HSE12s run on Br1 H1 S1 Sr1 [P63mc, no. 186] finished: calculated lowest direct band-gap energy E_dir = 5.206 eV
HSEsol run on Lu1 O3 Y1 [R-3, no. 148] finished: calculated lowest direct band-gap energy E_dir = 5.936 eV
HSE12s run on Ge1 O4 Ra2 [I4/mmm, no. 139], (001) slab, slab thickness = 20.0 Å finished: calculated lowest direct band-gap energy E_dir = 3.251 eV
HSE03 run on Ba2CdB2O6 [C2/m], (100) surface, 4.2 Å film finished: calculated lowest direct band-gap energy E_dir = 3.226 eV